Computed values

1. TiSiC2 [P6_3mc], neutral Si_C (next to 3 Si and 1 Ti), 32-atom supercell, elemental reference states: DFT-PBEsol defect formation energy 1.88 eV
2. NiTiSi2 [P4/mmm]: DFT (LDA) density of states N(E) averaged over approximately E_F ± 0.4 eV 0.494 states/eV per atom
3. beta-Y2Si2O7 [C2/m], neutral O vacancy (site 1 of 3), 33-atom cell, from the pure elements: SCAN (remark: doubtful: it includes the strain energy of another functional's geometry) defect formation energy 6.56 eV
4. CuAl2 (10-10) [P-3m1], 9.8 Å thick film: PET-OMat-S (machine-learned potential) surface formation energy 1.03 J/m²